Calculated properties

* Ag2 Cu1 Fr3 P2 [C2/m]: PET-MAD-S 1.6 (machine-learned potential) (remark: without LO-TO splitting) highest phonon wavenumber at q = 0 (without LO–TO splitting) 333 cm⁻¹
* V4TiC5 [R-3m]: LDA density of states within about 0.2 eV of the Fermi energy 0.432 states/eV per atom
* Al5 Mo1 Ti6 [Cmmm]: WC density of states within about 0.4 eV of the Fermi energy 0.938 states/eV per atom
* Hg2 Mg1 Te6 Zn3 [Pmm2], P = 2 GPa: GGA-PBEsol electron effective mass m* 0.06 m_0